Simulation summary

*H2O + *F → *HF + *OH on Mo(111) by harmonic transition-state theory on RPBE//rev-vdW-DF2 (remark: a lower minimum lies just before the saddle) → log10 of the forward rate coefficient in s⁻¹ per surface site at 200 °C, for unit coverages of the reactants 4.7, log10 of the forward rate coefficient in s⁻¹ per surface site at 300 °C, for unit coverages of the reactants 6.0, log10 of the forward rate coefficient in s⁻¹ per surface site at 400 °C, for unit coverages of the reactants 6.9
reaction Ru(CH2CHCHCH2)(PhEt)* → Ru(PhEt)* + CH2CHCHCH2* on Ru(0001), PhEt: ethylbenzene by harmonic transition-state theory on rev-vdW-DF2 (remark: this method missed its lab check on barriers; DFT didn't follow the whole path) → log10 of the rate constant of the forward reaction in s⁻¹ at 200 °C 7.8, log10 of the rate constant of the forward reaction in s⁻¹ at 300 °C 8.7, log10 of the rate constant of the forward reaction in s⁻¹ at 400 °C 9.2, log10 of the reverse rate constant in s⁻¹ at 300 °C, per site at unit coverages 0.7, log10 of the reactive sticking probability at 300 °C 0.0